| compound | system | theory | remark | all-site mean magnitude of C_Q (eQV_zz/h) for ⁶⁷Zn [MHz] | mean absolute value of C_Q (e²qQ/h) for ⁶⁷Zn in the 3 ZnO3 polyhedra [MHz] | mean absolute value of C_Q (e²qQ/h) for ⁶⁷Zn in the 21 ZnO4 polyhedra [MHz] |
|---|---|---|---|---|---|---|
| amorphous InGaZnO4 of low density (4.75 g/cm³) | 24 Zn atoms, defect-free, quenched sample 7 | DFT (r2SCAN) | such values missed their lab check; a learned potential made the glass | 27.0 | 51.3 | 23.6 |